{"formula": "tetragonal MgIn₂Se₄", "sg": "P4̄2m", "case": "neutral Oᵢ, 28-atom cell", "xc": "TASK", "theoretical width of the largest electronic gap close to EF [eV]": 2.242, "theoretical gap between the highest occupied and lowest unoccupied levels [eV]": 2.242}
{"formula": "orthorhombic BeZnSe₂", "sg": "Pmc2₁", "xc": "r2SCAN+D3(BJ)", "enthalpy of formation [eV per atom]": -0.86}
{"formula": "tetragonal TaCoNi (100)", "sg": "I4mm", "case": "4.7 Å film", "xc": "r²SCAN", "density of states N(E) averaged over approximately EF ± 0.2 eV [states/eV per atom]": 0.794, "spin polarization near the Fermi level [%]": -37.06, "highest spin magnetic moment among all atomic sites [μ_B]": 1.466}
{"formula": "orthorhombic Ba₂SrAg (100)", "sg": "Pnma", "case": "8.5 Å film", "xc": "vdW-DF-cx", "theoretical band gap Eg [eV]": 0.00}
{"formula": "Cs2Mg2Zn6AsP5", "sg": "Fmm2", "xc": "mBJ", "theoretical band gap Eg [eV]": 1.39}
{"formula": "Cr3Si-type Mo₃Sn", "case": "La_Mo, 4.17% La", "xc": "r²SCAN", "density of states N(E) averaged over approximately EF ± 0.4 eV [states/eV per atom]": 0.560}
{"formula": "monoclinic MgCd₂HgTe₄", "sg": "Pm", "case": "neutral V_Te (next to 3 Cd and 1 Mg), 32-atom cell, from the pure elements", "xc": "PBEsol+D3(BJ)", "remark": "doubtful: it includes the strain energy of another functional's geometry", "formation energy E_f [eV]": 3.20}
{"formula": "orthorhombic Ti₅WRu₆", "sg": "Immm", "xc": "HSE", "remark": "doubtful: it includes the strain energy of another functional's geometry", "enthalpy of formation [eV per atom]": -0.79}